Ta4W2Mo3 [P-3m1] | EAM (force field) | elastic constant C44: 93.91 GPa | Poisson's ratio (Hill average): 0.312 | longitudinal speed of sound in a polycrystal: 4.889 km/s | transverse speed of sound in a polycrystal: 2.555 km/s | elastic Debye temperature: 333.3 K
Zr4N2TeSe [P-6m2] | MACE-MPA-0 (machine-learned potential) | elastic constant C44: 92.12 GPa | Poisson's ratio (Hill average): 0.290 | longitudinal speed of sound in a polycrystal: 6.016 km/s | transverse speed of sound in a polycrystal: 3.274 km/s | elastic Debye temperature: 422.1 K